Calculated properties

Task: estimate the DFT-PBEsol result for a titanium-for-bismuth substitution (Ti(Bi)) in Al2BiLaO6 (space group Imm2, #44) (1 of 4 replaced).
Answer: substitution energy -2.55 eV

Task: estimate the DFT (LDA) result for an arsenic-for-sulfur substitution (As(S)) in HgAg2SiS2Se2 (space group Fmm2, #42) (1 of 8 replaced) (remark: doubtful: it includes the strain energy of another functional's geometry).
Answer: substitution energy 1.59 eV